intermediate in the aqueous cleavage of the Ge-Ge bond of Ge(GeH3)(OH)2-GeH3 (a cluster model of germanium) by HF2⁻, 3 further explicit waters, etchant at 1 mol/L, associative path; at this point: adduct
functional: B3LYP-D4/C-PCM
length of the Ge–Ge bond to the leaving group: 2.445 angstrom
length of the new Ge-F bond: 2.029 angstrom
new bond–leaving group bond angle: 90 deg

transition state in the aqueous oxidation of the Ge-Ge bond of Ge(GeH3)2(OH)-GeH3 (a cluster model of germanium) by peracetic acid, 3 further explicit waters, etchant at 1 mol/L, one-step oxidation; at this point: 3 Ge-O bonds form, Ge-Ge breaks and O-O breaks
functional: B3LYP-D4/C-PCM
length of the Ge–Ge bond to the leaving group: 2.607 angstrom
unsigned wavenumber of the imaginary mode: 531 cm^-1
Ge···O distance for the bond being formed: 2.333 angstrom
∠(forming bond, bond to LG): 58 deg

the third intermediate in the aqueous oxidation of the Ge-Ge bond of GeF3-GeH3 (a cluster model of germanium) by HO2⁻, 3 further explicit waters, etchant at 1 mol/L, multistep oxidation; at this point: adduct
functional: B3LYP-D4/C-PCM
length of the Ge–Ge bond to the leaving group: 2.433 angstrom
length of the new Ge-O bond: 1.810 angstrom
new bond–leaving group bond angle: 125 deg

the second transition state in the aqueous cleavage of the Ge-Ge bond of GeH2(GeH3)-GeH3 (a cluster model of germanium) by H3PO4, 3 further explicit waters, etchant at 1 mol/L, direct path with no adduct; at this point: H transfer
functional: B3LYP-D4/C-PCM
length of the Ge–Ge bond to the leaving group: 7.037 angstrom
unsigned wavenumber of the imaginary mode: 697 cm^-1